| compound | symmetry | system | theory | remark | substitution energy [eV] |
|---|---|---|---|---|---|
| Na<sub>3</sub>Ag<sub>2</sub>Cl<sub>5</sub> | C2/m | bromine incorporated on the chlorine sublattice (site 1 of 3), sublattice concentration 1/15 | DFT-LDA | doubtful: it includes the strain energy of another functional's geometry | 0.3 |
| ordered PbS<sub>0.5</sub>Se<sub>0.5</sub> | P4mm | tin incorporated on the lead sublattice (next to 2 S and 4 Se), sublattice concentration 1/16 | GGA-PBEsol | - | 0.2 |
| InAl<sub>2</sub>BSb<sub>4</sub> | R3m | beryllium incorporated on the boron sublattice, sublattice concentration 1/4 | r2SCAN meta-GGA | - | -1.8 |
| ordered HgSe<sub>0.75</sub>Te<sub>0.25</sub> | P3m1 | indium incorporated on the mercury sublattice (site 1 of 4), sublattice concentration 1/16 | r2SCAN meta-GGA | - | -0.6 |
| Ta<sub>2</sub>W | P4/mmm | vanadium incorporated on the tantalum sublattice (next to 8 Ta), sublattice concentration 1/16 | r2SCAN meta-GGA | - | 0.2 |
| ZrTaN<sub>2</sub> | P-6m2 | vanadium incorporated on the zirconium sublattice, sublattice concentration 1/9 | PET-MAD-S 1.6 (machine-learned potential) | - | 1.7 |
| PbGeO4 | Cmmm | Bi substituting for Pb, 1 in 4 | PW91 | doubtful: it includes the strain energy of another functional's geometry | -0.3 |
| V2N3 | P-3m1 | Mo substituting for V, 1 in 14 | MACE-MPA-0 (machine-learned potential) | - | 1.4 |